Within PET-MAD-S 1.6 (machine-learned potential), Fr2H4PdPt (space group Amm2) is found to have a volume of 24.3 Å^3/atom.
ordered ZnS0.25Te0.75 (space group Amm2) was studied in Stillinger-Weber (force field) (remark: without LO-TO splitting), where its highest-frequency Γ mode without LO–TO splitting equals 405 cm⁻¹.
B2CO (space group I-42d) (at 2.5 GPa) was studied in SevenNet-l3i5 (machine-learned potential), where its volume equals 6.2 Å^3/atom.
Bi2Se6Sr (space group P-31m) was studied in PBEsol, where its enthalpy of formation equals -0.42 eV/atom.
Within LDA (VWN), Ca4GaP (space group P4/mmm) is found to have a density of states within about 0.2 eV of the Fermi energy of 0.526 states/eV per atom.
Within r²SCAN, Fe2ILiO6 (space group R3) (remark: doubtful) is found to have a me* of 4.36 m0.
Within PBEsol, LaSr (space group P-6m2) (in the CaLa lattice) is found to have a density of states within about 0.2 eV of the Fermi energy of 1.648 states/eV per atom, a mean magnitude of the group velocity on the Fermi surface of 2.378 10⁵ m/s, a Drude plasma energy ħω_p averaged over directions of 3.123 eV, an ab-plane unscreened plasma frequency of 3.173 eV, a Drude ħω_p (c-axis component) of 3.019 eV and a ρ × λ (directional average) of 14.09 10⁻¹⁶ Ω m².
Within SCAN+rVV10, AlNPTl (space group Pmc2_1) is found to have an enthalpy of formation of -0.29 eV/atom.
Au2S4SiZn (space group Pmn2_1) (-3.6% biaxial strain in (001), no Poisson relaxation) was studied in optB88-vdW, where its calculated energy band gap equals 1.21 eV.
Within PBEsol+D3, CdILiSe (space group R3m) is found to have a volume of 28.4 Å^3/atom.
Ag3AsSe4 (space group P-43m) was studied in PBEsol, where its polycrystalline shear modulus in the Voigt-Reuss-Hill approximation equals 10.43 GPa, its VRH-averaged elastic modulus E equals 29.52 GPa, its single-crystal elastic constant C11 equals 65.25 GPa, its single-crystal elastic constant C12 equals 54.25 GPa, its single-crystal elastic constant C44 equals 15.99 GPa and its ν_VRH equals 0.415.
Within MACE-MPA-0 (machine-learned potential), InLuNb2O8 (space group Cm) is found to have a volume of 15.0 Å^3/atom.
MoTaW4 (space group Cmm2) was studied in PBEsol, where its longitudinal wave velocity of the polycrystalline aggregate equals 5.206 km s⁻¹, its transverse elastic wave velocity in the polycrystal equals 2.781 km s⁻¹ and its Debye temperature (elastic) equals 367.8 K.
Within rev-vdW-DF2, Ag2Au3Cu (space group C2/m) (+3% uniaxial deformation along [010]) is found to have a density of states within about 0.2 eV of the Fermi energy of 0.275 states/eV per atom.
Within MACE-MPA-0 (machine-learned potential), Au3Ta4ZnZr4 (space group I4mm) is found to have a volume of 19.2 Å^3/atom.
Within LDA, SnZrCl6 (space group R-3) (+1.6% uniaxial strain along [0001], other dimensions held) is found to have an elastic strain energy of 0.851 meV atom⁻¹ and a uniaxial stress (tension positive) of 0.630 GPa.
Be4Si3CN8 (space group C2) (-2.4% uniaxial strain along [001]) was studied in PBEsol (remark: without LO-TO splitting), where its highest-frequency Γ mode without LO–TO splitting equals 1046 cm⁻¹.
Within r²SCAN, NbO4Y (space group P2/c) (at p = 5 GPa) is found to have a static dielectric constant κ of 16.0.
Within PBEsol, Lu3ScZr2 (space group P-62m) is found to have an enthalpy of formation of 0.03 eV/atom.
Within PET-OMat-S (machine-learned potential), ordered Pb2CdS1.5Se1.5 (space group C2/m) (+0.75% uniaxial deformation along [010]) is found to have a volume of 26.5 Å^3/atom.
Within LDA+U, ordered CoPSe0.75S0.25 (space group R3) is found to have a volume of 13.5 Å^3/atom.
Within HSE06, As2BaInS4 (space group I222) is found to have a volume of 24.4 Å^3/atom.
AgCuAl (space group P-3m1) was studied in EAM (force field), where its lowest q = 0 optical phonon frequency ν_opt (minus sign if imaginary) equals 53.64 cm⁻¹.
ordered Sc0.875Al0.125N (space group Cmmm) was studied in PBEsol, where its lowest q = 0 optical phonon frequency ν_opt (minus sign if imaginary) equals 187.2 cm⁻¹.
Within WC, Au5Cu (space group P4/mmm) is found to have a density of states within about 0.2 eV of the Fermi energy of 0.276 states/eV per atom.
Within HSE06, ordered Mg0.5Hg0.5S (space group P3m1) (+1.5% uniaxial deformation along [1-100]) is found to have an average transverse strain of -0.531 %.
Within HSE06, Fe2O7Sb2 (space group C2/m) (in the Fe2As2O7 lattice) (remark: doubtful: it relaxed to a cell whose proportions differ from the given one's by over 8%) is found to have a calculated energy band gap of 0.70 eV.
Within rVV10, PbPdS4 (space group C2/m) is found to have a B0 of 48 GPa.
LuSc3N4 (space group P4/mmm) was studied in LDA, where its volume equals 11.3 Å^3/atom.
Within PBEsol, Hg2Zn2SeS3 (space group C2) is found to have a hole effective mass (harmonic mean over directions) of 0.134 m0, a polycrystalline shear modulus in the Voigt-Reuss-Hill approximation of 23.09 GPa, a VRH-averaged elastic modulus E of 62.04 GPa, an ω_max(Γ) of the simulation cell of 312.3 cm⁻¹, an alloy formation enthalpy from the I-42d parent compounds HgZnS2 and HgZnSe2 of 3.520 meV atom⁻¹ and a ν_VRH of 0.343.
Within r²SCAN, ordered InP0.2As0.6Sb0.2 (space group Imm2) (remark: without LO-TO splitting) is found to have a highest-frequency Γ mode without LO–TO splitting of 297 cm⁻¹.
Within PET-OMat-S (machine-learned potential), WCo3Si4 (space group R3) is found to have a single-crystal elastic constant C44 of 85.97 GPa, a ν_VRH of 0.308, a longitudinal wave velocity of the polycrystalline aggregate of 6.091 km s⁻¹, a transverse elastic wave velocity in the polycrystal of 3.208 km s⁻¹ and a Debye temperature (elastic) of 463.9 K.